{"compound": "MgLiAgTiSe4", "space_group": "I-4", "method": "vdW-DF", "formation energy per atom [eV/atom]": -1.05}
{"compound": "tetragonal SrCa2Ga3", "space_group": "P4/mmm", "method": "MS-B86bl", "formation energy per atom [eV/atom]": -0.36}
{"compound": "Pt4SiGe", "space_group": "Imma", "method": "MACE-MPA-0 (machine-learned potential)", "formation energy per atom [eV/atom]": -0.43}
{"compound": "LaAu2Pb2", "space_group": "I4/mmm", "method": "DFT (r2SCAN)", "formation energy per atom [eV/atom]": -0.40}
{"compound": "rhombohedral Au3Ag2Sn", "space_group": "R32", "method": "optB86b-vdW", "formation energy per atom [eV/atom]": -0.07}
{"compound": "tetragonal BaScSn", "space_group": "P4/nmm", "method": "DFT (r2SCAN)", "formation energy per atom [eV/atom]": -0.69}
{"compound": "In3NPSb", "space_group": "P3m1", "method": "PET-MAD-S 1.6 (machine-learned potential)", "formation energy per atom [eV/atom]": 0.02}
{"compound": "hexagonal Nb4Cu3", "space_group": "P6/mmm", "method": "MACE-MPA-0 (machine-learned potential)", "formation energy per atom [eV/atom]": 0.00}
{"compound": "HfTa2NbC4", "space_group": "Pmm2", "method": "PET-OMAD-S (machine-learned potential)", "formation energy per atom [eV/atom]": -0.78}
{"compound": "tetragonal Sn2TiO4", "space_group": "P42/mbc", "method": "vdW-DF2", "remark": "doubtful: it includes the strain energy of another functional's geometry", "formation energy per atom [eV/atom]": -2.31}
{"compound": "rhombohedral Rh2PtNiAl4", "space_group": "R-3m", "method": "OFR2", "formation energy per atom [eV/atom]": -0.90}
{"compound": "rhombohedral ordered Sc0.25In0.5Al0.25N", "space_group": "R-3m", "method": "DFT-PBEsol", "formation energy per atom [eV/atom]": -0.70}
{"compound": "tetragonal Y3Ru2Ni", "space_group": "P4/mmm", "method": "PET-OMat-S (machine-learned potential)", "formation energy per atom [eV/atom]": -0.34}
{"compound": "trigonal GaAsSiSe", "space_group": "P3m1", "method": "HSE06+D3(BJ)", "formation energy per atom [eV/atom]": -0.35}
{"compound": "Pd6HfSn", "space_group": "Fm-3m", "method": "DFT (LDA)", "formation energy per atom [eV/atom]": -0.71}
{"compound": "Mn7Ir", "space_group": "I4/mmm", "method": "DFT-PBEsol", "remark": "doubtful", "formation energy per atom [eV/atom]": -0.08}